Simulation summary

formula  system  method  remark  change in the ideal tensile strength from the clean boundary's [%]
P solute occupying a host-atom site in the Σ5 (310)/[001] symmetric tilt GB of fcc Cu  one P atom per 0.20 nm² of boundary, pulled along its normal at 0 K with the lateral lattice held, 40-site bicrystal 3.6 Å across at its narrowest with boundaries 12 Å apart  GGA-PBEsol  not checked against measurements  -26.1
Zr substituting for Ni at the Σ5 (210)[001] symmetric tilt grain boundary in CsCl-type NiAl  one Zr atom per 0.37 nm² of boundary, pulled along its normal at 0 K with the lateral lattice held, 88-site bicrystal 5.7 Å across at its narrowest with boundaries 14 Å apart  r²SCAN  not checked against measurements; the boundary with Zr gave way in part first, so it may depend much on the loading steps  -22.8